Computed values

The 197Au Mössbauer spectrum of tetragonal CaMgAu₂Al (I-4m2) was studied in DFT (r2SCAN), where its quadrupole splitting (QS) at the Au site equals 2.08 mm/s, its Vzz(Au) equals 18.0 ×10²¹ V/m² and its ηQ(Au) equals 0.73.

Holes in SrAl2Sb2 (R-3m) was studied in r2SCAN + spin-orbit coupling (remark: The undoped crystal's own electrons and holes change the coefficient by 10 μV/K or more up to 10¹⁸ per cm³ at 300 K, up to 10¹⁹ at 600 K and up to 10¹⁹ at 900 K, and the second set's often at heavier doping and lower temperature too. Those values, of which some even have their sign reversed, hang on the gap, and on giving electrons and holes the same relaxation time. r2SCAN usually makes a gap too narrow. HSE06 gives these bands a gap of 0.29 eV), where its thermoelectric power at 600 K and a carrier density of 1e+18 cm⁻³ equals -25 uV/K.

Within DFT (r2SCAN), orthorhombic CaMg₂Pt (Pnma) is found to have a Vzz(Pt) of 15.7 ×10²¹ V/m² and a ηQ(Pt) of 0.42.

Within r2SCAN+U, monoclinic ZnNiP₄O₁₂ (C2/c) (T/K = 600) is found to have a percent of heat-carrying phonon scattering due to four-phonon processes of 21 and a percentage of κ_lat carried by phonon coherences of 41.

Within r2SCAN + spin-orbit coupling, AgCrTiS4 (P2/m) is found to have a Cr orbital moment for magnetization along the b axis of -0.018 Bohr magnetons and an orbital moment μL of Cr for spins parallel to [−0.05 0 1] of -0.018 Bohr magnetons.

The 197Au Mössbauer spectrum of trigonal Zr₂Ni₃AuAl₂ (P3m1) was studied in DFT (r2SCAN), where its quadrupole splitting (QS) at the Au site equals -1.32 mm/s, its Vzz(Au) equals -12.4 ×10²¹ V/m² and its ηQ(Au) equals 0.00.

Within r2SCAN + spin-orbit coupling, orthorhombic Hf₂ZrFe₄Si₄ (Immm) is found to have a magnetocrystalline anisotropy coefficient of 0.16 MJ/m³ and a MCA energy of 0.039 meV per magnetic atom.

Nb_Zr in monoclinic Zr₃Sn₂Se₈ (C2/m) (Wyck. 4h, x/a = 0, y/b = 0.26, z/c = 0.5) was studied in DD-RSH-CAM, where its (1+/0) donor level above the valence band equals 0.42 eV, its (1+/0) donor level below the conduction band equals 0.43 eV, its (0/1-) acceptor level above the valence band equals 0.69 eV and its (0/1-) acceptor level below the conduction band equals 0.16 eV.

Within DD-RSH-CAM, Li on Mg's site in MgAl2O4 spinel (Fd-3m) (remark: further charges may be stable) is found to have a (1+/0) donor level above the valence band of 1.96 eV and a (1+/0) donor level below the conduction band of 7.34 eV.

monoclinic FeCo₂Pt₈ (C2/m) was studied in r2SCAN + spin-orbit coupling, where its magnetocrystalline anisotropy coefficient equals 1.92 MJ/m³, its MCA energy equals 0.63 meV per magnetic atom, its anisotropy field equals 6.4 T, its magnetic hardness parameter √(K/(μ₀M_s²)) equals 2.06 and its upper bound on (BH)_max equals 113 kJ/m³.

Within r2SCAN with HSE06 band edges, Ni_Mg in karrooite (MgTi₂O₅) (Cmcm) (at the chemical potential limit most favorable to the defect) is found to have a formation energy (charge 0, Fermi level at VBM) of 0.32 eV.

Within r2SCAN+rVV10 with HSE06 band edges, a TeO₂(101)/ThNiSn(100) junction is found to have a valence-band offset (TeO₂ minus ThNiSn) of -2.80 eV and a conduction-band offset (TeO₂ minus ThNiSn) of 1.09 eV.

Sr_La–Ca_La in rhombohedral perovskite LaAlO₃ was studied in hybrid DFT (HSE06) (remark: the host may rearrange around Ca_La–Sr_La(+1); a lower state of Ca_La–Sr_La(+1) may be missing; the host may rearrange around Ca_La–Sr_La(0)), where its (1+/0) donor level above the valence band equals 0.15 eV and its (1+/0) donor level below the conduction band equals 5.31 eV.

tetragonal WMo₆Cr (P4/mmm) was studied in DFT (r2SCAN), where its mean spins by Hirshfeld partitioning (Cr) equals 1.24 μB.

Within DFT (r2SCAN), tetragonal Ti₂RhPd (P4/mmm) is found to have a slowest spin-wave velocity vsw of 17 km s⁻¹.

trigonal Sb₄SiTe₇ (P-3m1) was studied in HSE06 + spin-orbit coupling, where its σa/τ (undoped, 900 K) equals 3.4 ×10¹⁸ per Ω m s, its intrinsic c-axis conductivity per unit relaxation time (σc/τ) at T = 300 K equals 0.014 ×10¹⁸ per Ω m s and its intrinsic c-axis conductivity per unit relaxation time (σc/τ) at T = 600 K equals 0.20 ×10¹⁸ per Ω m s.

Within r2SCAN+rVV10, SrSnO₃(010) with a cubic C(100) overlayer is found to have an interface dipole potential step ΔV of 1.00 eV.

Within r2SCAN + spin-orbit coupling, rhombohedral Y₃Fe₂Ni₇ (R-3m) is found to have a magnetocrystalline anisotropy coefficient of -0.62 MJ/m³ and a MCA energy of -0.34 meV per magnetic atom.

Within HSE06 + spin-orbit coupling, tetragonal ZnGeAs₂ (P-4m2) is found to have a Seebeck coefficient Sa of the undoped material at 300 K of -99 uV/K, a Seebeck coefficient Sa of the undoped material at 600 K of -91 uV/K, a Seebeck coefficient Sa of the undoped material at 900 K of -77 uV/K, a Sc (undoped, 300 K) of -146 uV/K, a Sc (undoped, 600 K) of -93 uV/K and a Sc (undoped, 900 K) of -66 uV/K.

The 189Os Mössbauer spectrum of trigonal SrFeOsO₆ (P312) was studied in DFT (r2SCAN), where its Os quadrupole coupling constant equals -7.26 mm/s, its Vzz(Os) equals -10.2 ×10²¹ V/m² and its ηQ(Os) equals 0.00.

Within r2SCAN with HSE06 band edges, a vanadium antisite on the Zr site in tetragonal CaZrV₂O₈ (I-4m2) (at the chemical potential limit most favorable to the defect) is found to have an E_form (EF at midgap) of 2.10 eV.

orthorhombic Y₄O₄Te₃ (Amm2) was studied in r2SCAN shifted to the HSE06 gap, where its direct-transition absorption coefficient α(589 nm) equals 41 per μm.

cubic ZrCoIrAl (F-43m) was studied in r2SCAN + spin-orbit coupling, where its orbital moment μL of Co for spins parallel to the c axis equals 0.033 Bohr magnetons, its orbital moment μL of Ir for spins parallel to the c axis equals 0.022 Bohr magnetons, its orbital moment per Co atom (M ∥ a) equals 0.035 Bohr magnetons and its orbital moment per Ir atom (M ∥ a) equals 0.010 Bohr magnetons.

Within DFT (r2SCAN), W on a CdZnTe₂(110) substrate is found to have an energy per unit interface area of 2.09 J m⁻².